zinc-blende AlP [F-43m], F on P's site, charge +2, F relaxed off the site / DFT-r2SCAN / length of each of the 2 shortest F–Al contacts, counting neighbors of F and of its unrelaxed position: 1.91 Å / k$_{stretch}$(F–Al) for the 2 nearest Al neighbouring F or its starting site: 2.4 eV/Å² / interatomic distance between F and the 3rd through 4th nearest of the aluminum atoms neighboring it or its unrelaxed position: 3.50 Å / F–Al bond-stretching force constant (3rd to 4th closest Al atoms among the neighbours of F and of its original site): -0.4 eV/Å²
zinc-blende aluminum arsenide, F$_{\mathrm{As}}$ defect, net charge +2, off-centre F in the optimised geometry / DFT-PBEsol / length of each of the 2 shortest F–Al contacts, counting neighbors of F and of its unrelaxed position: 1.91 Å / k$_{stretch}$(F–Al) for the 2 nearest Al neighbouring F or its starting site: 2.5 eV/Å² / interatomic distance between F and the 3rd through 4th nearest of the aluminum atoms neighboring it or its unrelaxed position: 3.67 Å / F–Al bond-stretching force constant (3rd to 4th closest Al atoms among the neighbours of F and of its original site): -0.2 eV/Å²
alpha-aluminum oxide [R$\bar{3}$c, no. 167], F$_{\mathrm{i}}$ defect, q = -1 / DFT-HSE06 / nearest-neighbor F–Al distance (2 Al atoms): 1.80 Å / radial force constant k$_r$ between F and each of its 2 nearest Al neighbours: 6.8 eV/Å² / nearest-neighbor F–O distance (6 O atoms): 2.18 Å / radial force constant k$_r$ between F and each of its 6 nearest O neighbours: 9.7 eV/Å²